DFT results

the RuNi$_2$Si$_6$(100) surface [No. 139] (5.8 Å thick film) was studied in DFT-r2SCAN, where its calculated band gap equals 0.00 eV. Mg$_2$Ge$_2$C$_2$SeS [No. 42] was studied in BLYP, where its calculated band gap equals 0.72 eV. Within HSE06@PBE, orthorhombic KCNS is found to have a calculated band gap of 5.26 eV. Experiment gives ZnO0.5S0.5 (alloy) a band gap of 2.6 eV (films by pulsed laser deposition and ALD). Zn$_2$SO [No. 123] was studied in DFT-PBEsol, where its calculated band gap equals 0.00 eV. A (111) film of Pt (about 14 Å thick, with Ru for the outermost Pt) was studied in PW91, where its calculated band gap equals 0.00 eV. Within HSE06@PBE, GaBAsSb [No. 160] is found to have a calculated band gap of 1.15 eV. When PdPb2 (I4/mcm) is measured, the band gap is 0 eV (C16, a metal, no gap). Within TPSS, PdPb2 [I4/mcm] is found to have a calculated band gap of 0.00 eV. Within PBE+D3(BJ), In$_4$GaP$_3$As$_2$ [No. 1] is found to have a calculated band gap of 0.17 eV.